DFT results

[r²SCAN+rVV10] cubic Rb2NaAcCl6 [Fm-3m]: magnetic moment = 0.00 μB/atom
[DFT-PBE] fluorite-type chromium dihydride, spin polarisation off: bulk modulus = 196 GPa
[r²SCAN+rVV10] orthorhombic In2SnTeBr2 [Cmmm]: V/N = 31.6 Å3/atom
[DFT (r2SCAN)] hexagonal Pb3Bi2Si3O12 [P6_3/m]: ε_elec from r2SCAN = 4.49